r2SCAN+U run on RaCo₂(PO₄)₂·H₂O (#5) finished: magnetic moment per atom = 0.00 Bohr magnetons per atom